r2SCAN+rVV10 run on trigonal SnHfBr6 in P-31c, trigonal finished: m*_DOS (electrons) = 20 m₀, effective density of states at the conduction band edge at 300 K = 2.2e+21 cm^-3, energy separation to the next conduction band = 0.00 eV, effective mass of holes = 2.3 m₀, hole density-of-states effective mass = 5.8 m₀, effective density of states in the valence band at 300 K = 3.5e+20 cm^-3
r2SCAN+rVV10 run on tetragonal Cd3Cs7Br13 in I4/mcm, tetragonal finished: effective mass of conduction electrons within the a–b plane = 0.50 m₀, c-axis electron effective mass = 0.43 m₀
r2SCAN+U shifted to the HSE06 gap run on monoclinic NiCsO2 in C2/m, monoclinic finished: long-wavelength refractive index = 1.89, high-frequency dielectric constant ε∞ = 3.57, index of refraction n for 589 nm light = 2.00, long-wavelength birefringence = 0.536, Δn(589 nm) = 0.727, direct absorption edge (α = 1 μm⁻¹) = 3.03 eV
r²SCAN run on tetragonal Fe4ScYB4 in P4/mmm, tetragonal finished: V/N = 11.2 Å³ per atom
r²SCAN run on orthorhombic AlGa2PdSc3Ge2 in Amm2, orthorhombic finished: n(Sc 3d) per atom summed over filled states = 1.9, occupied Sc 3d band center relative to the Fermi level = -2.33 eV, n(Pd 4d) per atom summed over filled states = 9.2, occupied Pd 4d band center relative to the Fermi level = -4.42 eV, n(Ga 4s) per atom summed over filled states = 1.1, occupied Ga 4s band center relative to the Fermi level = -7.43 eV
r2SCAN+rVV10 run on trigonal PuZnKCl6 in P-31c, trigonal finished: magnitude of the Pu spin magnetic moment with spin-orbit coupling = 4.55 Bohr magnetons, total spin magnetization with SOC = 4.86 μB per formula unit
r²SCAN run on tetragonal ZnVLa2N in P4/mmm, tetragonal finished: product of resistivity and electron mean free path along the least favourable axis = 26.5 ×10⁻¹⁶ Ω m²
r²SCAN run on orthorhombic GaPd2La in Pnma, orthorhombic finished: reflectance at a wavelength of 450 nm = 50 %, reflectance at a wavelength of 550 nm = 53 %, reflectance at a wavelength of 633 nm = 54 %, reflectance at a wavelength of 650 nm = 54 %
r²SCAN run on orthorhombic Ir3Zr2Si5 in Ibam, orthorhombic (remark: metallic, and in good metals electrons carry most of the heat) finished: B/G = 2.49, longitudinal elastic wave velocity (vl) = 5.68 km s⁻¹, shear-wave speed cs = 2.90 km s⁻¹, mean acoustic wave velocity = 3.25 km s⁻¹, Debye temperature θD = 387 K, minimum phonon thermal conductivity = 1.0 W/(m·K)
r2SCAN+rVV10 run on monoclinic ordered Ba0.5Sr0.5As in Cm, monoclinic finished: average Bader charge of Ba = 1.24 e, average Bader charge of Sr = 1.40 e, average Bader charge of As = -1.32 e
r2SCAN+rVV10 run on monoclinic Rb2SiSe2S in C2/m, monoclinic finished: average electron effective mass = 0.98 m₀
r²SCAN run on cubic CuSe in F-43m, cubic finished: reflectance dip wavelength = 500 nm, reflectance at the local minimum of the reflection spectrum = 9 %
r²SCAN run on TlAc2InO6 in P21/c finished: Vzz(Ac) = -27.5 ×10²¹ V/m², quadrupole asymmetry parameter for actinium = 0.13
HSE run on Cs2CuScI6 in Fm-3m finished: theoretical minimum vertical gap between the valence and conduction bands = 2.99 eV, theoretical band gap with SOC = 2.58 eV, theoretical smallest direct gap including spin–orbit coupling (SOC) = 2.91 eV
r2SCAN+rVV10 run on rhombohedral HfBaSb2 in R-3m, rhombohedral finished: Vzz(Ba) = -3.20 ×10²¹ V/m², quadrupole asymmetry parameter for barium = 0.00, magnitude of the Ba quadrupole coupling constant = 18.3 MHz, position of the highest-frequency peak in the barium NQR spectrum = 9.14 MHz, Vzz(Hf) = -4.75 ×10²¹ V/m², quadrupole asymmetry parameter for hafnium = 0.00
r²SCAN run on tetragonal IrCoCr2 in I4/mmm, tetragonal finished: nearest-neighbour Co–Ir distance = 2.58 Å, dNN(Cr–Cr) = 2.58 Å
r2SCAN+U run on rhombohedral VHfSc2O6 in R3, rhombohedral finished: incompressibility = 182 GPa
r²SCAN run on triclinic Al5Ag4 in P-1, triclinic finished: CIE 1976 lightness = 91, CIE 1976 a* coordinate = 1, b* (CIELAB color) = 3, chroma C* = 3
r²SCAN run on CsCl-type CuPd finished: mean Bader atomic volume of palladium = 15.6 Å3, mean Bader atomic volume of copper = 10.9 Å3
r²SCAN run on orthorhombic Co3Mn in Pmmn, orthorhombic finished: n(Mn 3d) per atom summed over filled states = 5.8, occupied Mn 3d band center relative to the Fermi level = -2.28 eV, n(Co 3d) per atom summed over filled states = 7.8, occupied Co 3d band center relative to the Fermi level = -2.66 eV
r²SCAN run on monoclinic HgAg2F5 in C2/c, monoclinic finished: DOS(EF) = 0.11 per eV per atom
HSE run on rhombohedral OsAg2Cl6 in R-3, rhombohedral finished: theoretical minimum vertical gap between the valence and conduction bands = 1.48 eV
r²SCAN run on Sc3Pd2AuIn3 in P-62m finished: product of resistivity and electron mean free path along the least favourable axis = 47.7 ×10⁻¹⁶ Ω m²
r²SCAN run on orthorhombic In3Ca7N2 in Cmmm, orthorhombic finished: CIE 1976 lightness = 68, CIE 1976 a* coordinate = -5, b* (CIELAB color) = 1, chroma C* = 5